We ran HSE06 hybrid DFT on Cu4Si2SeSTe4 in Cm and found that its volume is 24 Å³/atom.